## SrTiO3 in its perovskite form, (111) film coherently strained to SrVO3, space group P-1
DFT (PBEsol) results
remark: not checked against measurements
calculated bandgap: 2.0 eV

## wurtzite AlN co-doped with Zn (8.33% of cation sites) and Si (8.33% of cation sites), relaxed lattice parameters and positions (zero stress), one Al40Zn4Si4N48 SQS, no configurational averaging
HSE06 on r2SCAN+rVV10 geometries results
remark: this method missed its lab check
calculated bandgap (counting any defect levels): 4.7 eV